Computed values

When a P atom occupying an O lattice site in ZrSiO₄ [I4₁/amd] is calculated with DFT (r2SCAN), the d_min(P–O), q = +7 is 1.50 Å, the displacement of P from the lattice site in charge state +7 is 1.64 Å, the d_min(P–O), q = +5 is 1.54 Å, the displacement of P from the lattice site in charge state +5 is 1.53 Å, the d_min(P–O), q = +3 is 1.66 Å and the displacement of P from the lattice site in charge state +3 is 1.25 Å.
When the band of the Zn-O stretch of O bonded to Hf and Zn (one mode per cell) at the reacting site after the step Zn-O-H* + Hf(NMe2)4 → Zn-O-Hf(NMe2)3* + HNMe2 (earlier: ZnMe2 binds at O-H and loses Me as CH4, then H2O replaces the grafted group's Me with OH, releasing CH4) on α-cristobalite SiO2(101) with 4.9 single silanols per nm² (1.6 nm² cell) is calculated with DFT (PBEsol) (remark: not checked against measurements; the product may have lower forms), the surface-normal component of the infrared intensity per cell is 24 km/mol.